Calculated properties

Within PBEsol on HSE06 geometries, Ga_Zr in m-zirconium dioxide (charge +2, spin 3/2, about C1 symmetry, nucleus: O with 3 Zr at 2.09 to 2.17 Å and 1 O at 2.30 Å, 5.15 Å from the atom with the most spin) (remark: a lower, rearranged state exists) is found to have an a_iso(¹⁷O) of -10.6 MHz, a ¹⁷O dipolar hyperfine coupling T (A∥ = a_iso + 2T) of -16.0 MHz, a ¹⁷O quadrupolar coupling constant C_Q of -4.59 MHz and a N↑ − N↓ in the atom's Voronoi cell of 0.314 electrons. Ag_Al in sapphire (aluminum oxide) (charge -1, spin 1/2, about C1 symmetry, nucleus: O with 3 Al at 1.77 to 1.89 Å and 1 Ag at 2.10 Å, 2.1 Å from the atom with the most spin) was studied in HSE06, where its a_iso(¹⁷O) equals -7.52 MHz, its ¹⁷O dipolar hyperfine coupling T (A∥ = a_iso + 2T) equals -5.30 MHz, its ¹⁷O quadrupolar coupling constant C_Q equals 2.07 MHz, its EFG asymmetry parameter η equals 0.65, its N↑ − N↓ in the atom's Voronoi cell equals 0.025 electrons and its s-projected spin magnetization within the atom's PAW sphere equals 0.001 electrons. A nearest-neighbor Ti_Hf–Zr_Hf pair in baddeleyite-type hafnia (charge +1, spin 1/2, about C1 symmetry, nucleus: O with 1 Ti at 2.06 Å, 1 Zr at 2.24 Å and 1 Hf at 2.27 Å, with the most spin) was studied in PBEsol on HSE06 geometries, where its a_iso(¹⁷O) equals -19.0 MHz, its ¹⁷O dipolar hyperfine coupling T (A∥ = a_iso + 2T) equals -71.0 MHz, its ¹⁷O quadrupolar coupling constant C_Q equals -6.86 MHz and its N↑ − N↓ in the atom's Voronoi cell equals 0.489 electrons. Within PBEsol on HSE06 geometries, a nearest-neighbor N_O–V_O pair in cubic magnesium oxide (space group Fm-3m) (charge 0, spin 1/2, about C2v symmetry, nucleus: O with 6 Mg at 2.06 to 2.14 Å, 3.68 Å from the atom with the most spin, mean of 4 alike) is found to have an a_iso(¹⁷O) of -8.10 MHz, a ¹⁷O dipolar hyperfine coupling T (A∥ = a_iso + 2T) of -1.86 MHz, a ¹⁷O quadrupolar coupling constant C_Q of 0.69 MHz and a N↑ − N↓ in the atom's Voronoi cell of 0.013 electrons.